| compound | case | functional | remark | result |
|---|---|---|---|---|
| non-crystalline In–Ga–Zn oxide with [In]:[Ga]:[Zn] = 4:2:3 | O atom (bonded to 1 In, 1 Ga and 1 Zn; 3.05 Å from the defect) at an O vacancy holding one H (charge -1; as H on metal; the missing O was bonded to 2 In and 2 Zn; nearest metals Zn at 1.8 Å, Zn at 1.9 Å, In at 2.1 Å, In at 2.5 Å and Zn at 3.6 Å) | DFT-r2SCAN | not checked against measurements; a learned potential made the glass; it may ionize in a larger cell; metals trap two of the electrons, and in HSE06 such forms are almost never as stable as charge +1; without the cell's charged background, about 0.2 eV higher per unit of positive charge; with the core hole its sign may differ | initial-state contribution to the O 1s binding energy shift from the average over O atoms in the defect-free film -0.24 eV; O 1s binding energy shift in the initial-state approximation, relative to the same atom without the defect 0.05 eV |
| H at the Σ5 (210)[001] symmetric tilt grain boundary in fcc Rh | one solute atom per 0.81 nm² | RPBE | the same calculation in r2SCAN missed its lab check | minimum segregation energy over all sites, relative to an interstitial site in bulk Rh (negative if bound) -0.39 eV |
| clean (001) surface of C54-type TiSi$_{2}$ | reaction HfI4 → HfI3* + I*, in-plane cell area 1.57 nm², pressure of the gas 10 Pa | transition-state theory on rev-vdW-DF2//r²SCAN+rVV10 | this method missed its lab check on sticking probabilities; other bonds change too; the saddle may be that of another motion; the slab has a lower form | activation energy of the reaction from the adsorbed state, from the local Arrhenius slope at 250 °C 0.47 eV; log10[k(250 °C)/s⁻¹] for the adsorbed precursor state reacting 8.3; log10 of the back-reaction rate constant in s⁻¹ at 250 °C 10.2; log10 of the site-normalized forward reaction rate in s⁻¹ at 250 °C, treating the reaction as irreversible 3.9 |
| InGaZnO$_{4}$ quenched into the amorphous state at 270 K ps⁻¹ | Zn atom (with a share of the trapped electrons; neighbours O at 1.96, 2.10 and 2.49 Å; nearest metal Ga at 2.60 Å; 2.11 Å from the defect) at an O vacancy holding one H (charge -1; as H on metal; the missing O was bonded to 2 In and 2 Zn; nearest metals Zn at 1.8 Å, In at 2.1 Å, Zn at 2.1 Å, In at 2.4 Å and Ga at 3.3 Å) | HSE06 ΔSCF on r²SCAN geometries | not checked against measurements; a learned potential made the glass; it may ionize in a larger cell; metals trap two of the electrons, and in HSE06 such forms are almost never as stable as charge +1; without the cell's charged background, about 0.2 eV higher per unit of positive charge | Zn 2p core-level binding energy shift relative to the Zn average in the defect-free film 0.03 eV |